Simulation summary

ordered Sr2Si0.5Ge0.5O4 in F222 by PBEsol+D3(BJ) (remark: doubtful: it includes the strain energy of another functional's geometry) → energy of mixing ΔE_mix (reference states: Sr2GeO4 and Sr2SiO4, both in space group Fddd) 4.654 meV atom⁻¹